{"compound": "Na3SnSi3O9F", "space_group": "C2/m", "system": "holes", "method": "HSE06 + spin-orbit coupling", "remark": "The holes are so heavy that they may hop rather than move in bands, which the calculation assumes", "thermoelectric power (TEP) at 900 K with doping of 1e+18 per cubic centimetre [μV/K]": 785, "thermoelectric power (TEP) at 900 K with doping of 1e+19 per cubic centimetre [μV/K]": 587, "thermoelectric power (TEP) at 900 K with doping of 1e+20 per cubic centimetre [μV/K]": 389, "thermoelectric power (TEP) at 900 K with doping of 1e+21 per cubic centimetre [μV/K]": 192}
{"compound": "rhombohedral K1 Pr1 S2", "space_group": "R-3m, rhombohedral", "system": "valence-band holes", "method": "hybrid DFT (HSE06)", "thermoelectric power (TEP) at 900 K with doping of 1e+18 per cubic centimetre [μV/K]": 766, "thermoelectric power (TEP) at 900 K with doping of 1e+19 per cubic centimetre [μV/K]": 568, "thermoelectric power (TEP) at 900 K with doping of 1e+20 per cubic centimetre [μV/K]": 373, "thermoelectric power (TEP) at 900 K with doping of 1e+21 per cubic centimetre [μV/K]": 200}
{"compound": "Hf2ZrSe6", "space_group": "C2/m", "system": "electrons", "method": "HSE06 + spin-orbit coupling", "thermoelectric power (TEP) at 900 K with doping of 1e+18 per cubic centimetre [μV/K]": -312, "thermoelectric power (TEP) at 900 K with doping of 1e+19 per cubic centimetre [μV/K]": -466, "thermoelectric power (TEP) at 900 K with doping of 1e+20 per cubic centimetre [μV/K]": -280, "thermoelectric power (TEP) at 900 K with doping of 1e+21 per cubic centimetre [μV/K]": -108}
{"compound": "LiSrBi", "space_group": "Pnma", "system": "holes", "method": "r2SCAN + spin-orbit coupling", "remark": "The undoped crystal's own electrons and holes change the coefficient by 10 μV/K or more up to 10¹⁸ per cm³ at 600 K and up to 10¹⁹ at 900 K, and the second set's often at heavier doping and lower temperature too. Those values hang on the gap, and on giving electrons and holes the same relaxation time. r2SCAN usually makes a gap too narrow. HSE06 gives these bands a gap of 0.50 eV", "thermoelectric power (TEP) at 900 K with doping of 1e+18 per cubic centimetre [μV/K]": 95, "thermoelectric power (TEP) at 900 K with doping of 1e+19 per cubic centimetre [μV/K]": 253, "thermoelectric power (TEP) at 900 K with doping of 1e+20 per cubic centimetre [μV/K]": 144}
{"compound": "Ba5SeS4", "space_group": "Immm", "system": "holes", "method": "r2SCAN + spin-orbit coupling", "thermoelectric power (TEP) at 900 K with doping of 1e+18 per cubic centimetre [μV/K]": 769, "thermoelectric power (TEP) at 900 K with doping of 1e+19 per cubic centimetre [μV/K]": 571, "thermoelectric power (TEP) at 900 K with doping of 1e+20 per cubic centimetre [μV/K]": 374, "thermoelectric power (TEP) at 900 K with doping of 1e+21 per cubic centimetre [μV/K]": 187}
{"compound": "tetragonal Ag1 Ho1 Te2", "space_group": "P-42_1m, tetragonal", "system": "valence-band holes", "method": "r2SCAN + spin-orbit coupling", "remark": "The undoped crystal's own electrons and holes change the coefficient by 10 μV/K or more up to 10¹⁸ per cm³ at 900 K, and the second set's often at heavier doping and lower temperature too. Those values hang on the gap, and on giving electrons and holes the same relaxation time. r2SCAN usually makes a gap too narrow. In the DFT code and without spin-orbit coupling, HSE06 gives these bands a gap of 1.42 eV", "thermoelectric power (TEP) at 900 K with doping of 1e+18 per cubic centimetre [μV/K]": 589, "thermoelectric power (TEP) at 900 K with doping of 1e+19 per cubic centimetre [μV/K]": 421, "thermoelectric power (TEP) at 900 K with doping of 1e+20 per cubic centimetre [μV/K]": 238, "thermoelectric power (TEP) at 900 K with doping of 1e+21 per cubic centimetre [μV/K]": 110}
{"compound": "HIO3", "space_group": "P212121", "system": "holes", "method": "r2SCAN + spin-orbit coupling", "thermoelectric power (TEP) at 900 K with doping of 1e+18 per cubic centimetre [μV/K]": 811, "thermoelectric power (TEP) at 900 K with doping of 1e+19 per cubic centimetre [μV/K]": 613, "thermoelectric power (TEP) at 900 K with doping of 1e+20 per cubic centimetre [μV/K]": 415, "thermoelectric power (TEP) at 900 K with doping of 1e+21 per cubic centimetre [μV/K]": 219}
{"compound": "cubic carbon", "space_group": "Fd-3m, cubic", "system": "electron transport", "method": "HSE06 + spin-orbit coupling", "thermoelectric power (TEP) at 900 K with doping of 1e+18 per cubic centimetre [μV/K]": -696, "thermoelectric power (TEP) at 900 K with doping of 1e+19 per cubic centimetre [μV/K]": -497, "thermoelectric power (TEP) at 900 K with doping of 1e+20 per cubic centimetre [μV/K]": -302, "thermoelectric power (TEP) at 900 K with doping of 1e+21 per cubic centimetre [μV/K]": -126}
{"compound": "wolframite indium tantalate", "space_group": "P2/c, monoclinic", "system": "electron transport", "method": "HSE06 + spin-orbit coupling", "thermoelectric power (TEP) at 900 K with doping of 1e+18 per cubic centimetre [μV/K]": -742, "thermoelectric power (TEP) at 900 K with doping of 1e+19 per cubic centimetre [μV/K]": -544, "thermoelectric power (TEP) at 900 K with doping of 1e+20 per cubic centimetre [μV/K]": -348, "thermoelectric power (TEP) at 900 K with doping of 1e+21 per cubic centimetre [μV/K]": -176}
{"compound": "tetragonal Se4 Si1 Zn2", "space_group": "I-42m, tetragonal", "system": "electron transport", "method": "HSE06 + spin-orbit coupling", "thermoelectric power (TEP) at 900 K with doping of 1e+18 per cubic centimetre [μV/K]": -460, "thermoelectric power (TEP) at 900 K with doping of 1e+19 per cubic centimetre [μV/K]": -269, "thermoelectric power (TEP) at 900 K with doping of 1e+20 per cubic centimetre [μV/K]": -126}
{"compound": "CaH2P2O7", "space_group": "C2/c", "system": "holes", "method": "HSE06 + spin-orbit coupling", "remark": "The holes are so heavy that they may hop rather than move in bands, which the calculation assumes", "thermoelectric power (TEP) at 900 K with doping of 1e+18 per cubic centimetre [μV/K]": 851, "thermoelectric power (TEP) at 900 K with doping of 1e+19 per cubic centimetre [μV/K]": 652, "thermoelectric power (TEP) at 900 K with doping of 1e+20 per cubic centimetre [μV/K]": 454, "thermoelectric power (TEP) at 900 K with doping of 1e+21 per cubic centimetre [μV/K]": 255}
{"compound": "Ba4SrO5", "space_group": "I4/m", "system": "holes", "method": "HSE06 + spin-orbit coupling", "thermoelectric power (TEP) at 900 K with doping of 1e+18 per cubic centimetre [μV/K]": 803, "thermoelectric power (TEP) at 900 K with doping of 1e+19 per cubic centimetre [μV/K]": 605, "thermoelectric power (TEP) at 900 K with doping of 1e+20 per cubic centimetre [μV/K]": 408, "thermoelectric power (TEP) at 900 K with doping of 1e+21 per cubic centimetre [μV/K]": 222}